| crystal | case | functional | remark | molecular ΔE_ads (negative for binding) [eV] |
|---|---|---|---|---|
| amorphous SiO2 with 4.1 OH per 100 Å² of surface | TaCl5 adsorbed, slab cell with a surface area of 1.45 nm² | r²SCAN+rVV10 | not checked against measurements; one patch of a glass that a learned potential made; the slab has a lower form | -1.22 |